First-principles data

Formula, Space group, Case, Functional, Ionization energy [eV]
monoclinic RbVCl₆(111) surface, #15, -, r²SCAN+rVV10, 7.45
InAl2F7, Pmc21, (100) surface, r²SCAN, 6.22